Simulation summary

Formula  System  Theory  Remark  Result
O-site Cl in amorphous In-Ga mixed oxide ([In]:[Ga] = 1:5)  O site, originally CN = 3 with r(O–Ga) = 1.85, 1.90, 1.91 Å  DD-PBE0  a learned potential made the glass; not checked against measurements; one site in one model; includes a lasting rearrangement of the glass  reaction energy of filling the O vacancy (negative if favourable) (from ½Cl2, charge 0 when empty and +1 when filled, Fermi level at the conduction band minimum) -0.53 eV; reaction energy of filling the O vacancy (negative if favourable) (from ½Cl2, charge +2 when empty and +1 when filled, Fermi level at the conduction band minimum) -2.07 eV
O-site N in amorphous Ga-Zn mixed oxide ([Ga]:[Zn] = 5:1)  O site originally coordinated by two Ga at 1.81 and 1.92 Å and one Zn at 2.02 Å  r²SCAN  a learned potential made the glass; not checked against measurements, and a related check on crystals missed; one site in one model  reaction energy of filling the O vacancy (negative if favourable) (from ½N2, charge 0 when empty and -1 when filled, Fermi level at the conduction band minimum) -0.35 eV; reaction energy of filling the O vacancy (negative if favourable) (from ½N2, charge +2 when empty and -1 when filled, Fermi level at the conduction band minimum) -1.13 eV
Cl on O's site in amorphous In-Ga-Zn oxide (In:Ga:Zn = 4:2:3)  at an O site originally bonded to In at 2.05 Å, In at 2.10 Å, In at 2.11 Å  r²SCAN  a learned potential made the glass; not checked against measurements; one site in one model; includes a lasting rearrangement of the glass  reaction energy of filling the O vacancy (negative if favourable) (from ½Cl2, charge 0 when empty and +1 when filled, Fermi level at the conduction band minimum) -2.24 eV; reaction energy of filling the O vacancy (negative if favourable) (from ½Cl2, charge +2 when empty and +1 when filled, Fermi level at the conduction band minimum) -2.19 eV
a-InGaZnO (In:Ga:Zn = 5:1:3) with one O atom replaced by Cl  first shell of the O site before the defect is introduced: Zn at 1.99 Å, In at 2.05 and 2.09 Å  HISS  a learned potential made the glass; not checked against measurements; one site in one model; includes a lasting rearrangement of the glass  reaction energy of filling the O vacancy (negative if favourable) (from ½Cl2, charge 0 when empty and +1 when filled, Fermi level at the conduction band minimum) -2.20 eV; reaction energy of filling the O vacancy (negative if favourable) (from ½Cl2, charge +2 when empty and +1 when filled, Fermi level at the conduction band minimum) -3.03 eV